PET-MAD-S 1.6 (machine-learned potential) predicts that NaRhS2 (space group No. 164) (remark: without LO-TO splitting) has a highest-frequency Γ mode without LO–TO splitting of 331 cm^-1.